Simulation summary

DFT-r2SCAN gives PrRuGe in No. 129 a bulk modulus B of 83 GPa.

DFT-r2SCAN gives Co9Ge4B2 in I-42m a bulk modulus B of 207 GPa.